| Formula | Case | Method | Remark | Shortest non-bonded adsorbate H to surface Co distance [Å] |
|---|---|---|---|---|
| Ru(EtCp)2 adsorbed on Co(0001), with a full layer of H in fcc hollows | molecular adsorption, coverage 1.19 nm⁻² | r2SCAN+rVV10 | a dense layer's value rather than a lone molecule's | 2.81 |